Computed values

Calculations on ordered PbSnSeS0.5Te0.5 [Pmmm, orthorhombic] with optB86b-vdW yield a cell volume per atom of 28.7 Å³/atom.